## PdTi$_2$S$_6$ [P-1]
r²SCAN+D3(BJ) results
remark: doubtful
electron effective mass: 0.39 m_e

## ordered Sc$_{0.5}$Ga$_{0.5}$YN$_2$ [Cmmm]
DFT (r2SCAN) results
electron effective mass: 0.30 m_e

## CdS [R3m], at 4.5 GPa
r²SCAN+SOC results
electron effective mass: 0.16 m_e
measured: CdS (P63mc) at ambient pressure: electron mass 0.21 m_e (average weighted mass)

## ordered Ga$_{0.4}$Al$_{0.6}$P$_{0.2}$As$_{0.8}$ [Imm2], on the lattice of In2Al3PAs4
DFT (r2SCAN) results
electron effective mass: 0.09 m_e

## Ba3Mg4Zn2Sb6 [P31m], -1.6% uniaxial strain along [11-20]
DFT (r2SCAN) results
electron effective mass: 0.32 m_e

## MgPb2I6 [C2/m]
r²SCAN+rVV10 results
electron effective mass: 0.45 m_e

## C$_4$H$_2$N$_4$S$_4$ [C2/c], at 1.5 GPa
rVV10 results
remark: doubtful: two programs disagree under rVV10
electron effective mass: 2.36 m_e

## Sc$_2$Sr$_3$O$_6$ [I4/mmm]
optB88-vdW results
electron effective mass: 1.36 m_e

## CdPbF$_4$ [P4/mmm], at 15 GPa
mBEEF results
electron effective mass: 0.47 m_e

## GeBi$_2$Te$_4$ [R-3m], -3.6% uniaxial strain along [11-20], other dimensions held
TASK results
remark: doubtful
electron effective mass: 0.17 m_e

## InCoZrMg [F-43m]
r²SCAN+rVV10 results
electron effective mass: 1.33 m_e

## Cs$_2$N$_3$Br [P4/mbm]
HSEsol results
electron effective mass: 0.66 m_e

## C$_2$As$_2$F$_{12}$N$_2$Te$_4$ [P2$_1$/c], at 3 GPa
r²SCAN+D4 results
electron effective mass: 1.29 m_e

## ZrS$_3$ [P2$_1$/m], -1.5% uniaxial strain along [001]
GFN1-xTB (tight binding) results
remark: doubtful: it relaxed to a cell whose proportions differ from the given one's by over 8%
electron effective mass: 0.95 m_e

## Ge2N2O [Cmc21], -1% uniaxial strain along [010]
mBJ results
electron effective mass: 0.39 m_e

## orthorhombic perovskite NbKO$_3$, +3% shear strain between [001] and [100]
mBJ results
remark: doubtful: the cells may differ in a second way, such as a distortion that only some of them made, so their differences needn't come from the stated change
electron effective mass: 0.70 m_e

## AgCNS [C2/c], +2.25% shear strain between [100] and [010]
DFT (r2SCAN) results
electron effective mass: 0.69 m_e

## ordered Ba$_{0.25}$Sr$_{0.75}$ZrO$_3$ [P-42m]
DFT (PBEsol) results
electron effective mass: 0.67 m_e

## CuAg$_3$S$_2$ [I4$_1$/a], -0.8% biaxial strain in the (001) plane
mTASK results
remark: doubtful: the result may have an error that comes from the set-up or the analysis
electron effective mass: 0.56 m_e

## ordered GaTe$_{0.5}$Se$_{0.5}$ [P3m1]
r²SCAN+D3(BJ) results
electron effective mass: 0.13 m_e

## ordered Sc$_{0.625}$Ga$_{0.375}$N [Cmm2]
DFT (PBEsol) results
remark: doubtful
electron effective mass: 0.44 m_e

## C$_6$H$_{12}$S$_2$ [P-1]
HSE06+D3(BJ) results
remark: doubtful
electron effective mass: 3.35 m_e

## C$_4$H$_{15}$B$_{11}$Br$_6$Si [P-1]
rVV10 results
electron effective mass: 0.98 m_e

## C2H6N4Se2 [P21/c], at 3 GPa
DFT-LDA results
electron effective mass: 2.35 m_e

## ordered K$_3$Zn$_{0.5}$Cd$_{0.5}$H$_5$ [I-42m], +1% biaxial strain in the (001) plane
DFT (PBEsol) results
electron effective mass: 0.60 m_e

## GaHg$_2$RbTe$_4$ [I222], on the lattice of RbHg2InTe4
DFT-LDA results
electron effective mass: 0.18 m_e

## ordered Sr$_{0.8}$Ca$_{0.2}$Te [R-3m], on the lattice of Ba4CaTe5
TM results
electron effective mass: 0.40 m_e

## ZnCu$_2$SiS$_2$Se$_2$ [Fmm2], at 12 GPa
HLE16 results
remark: doubtful
electron effective mass: 0.30 m_e

## monoclinic benzene (C$_6$H$_6$), +1.5% biaxial strain in the (001) plane
r²SCAN+D3(BJ) results
electron effective mass: 1.41 m_e

## CO$_2$ [Cmce], at 1 GPa
DFT-LDA results
electron effective mass: 1.25 m_e

## NiCaBr$_6$ [R-3]
r²SCAN+rVV10 results
remark: doubtful
electron effective mass: 2.48 m_e

## GaCuSr$_2$O$_3$S [P4/nmm]
hybrid DFT (HSE06) results
electron effective mass: 0.30 m_e